InBiSb6Te12 [Pm, no. 6] was studied in PET-OMat-S+D3(BJ) (machine-learned potential) (remark: doubtful), where its ΔH_mix relative to BiSb3Te6 (R3m) and InSb3Te6 (R3m) equals 2.597 meV per atom.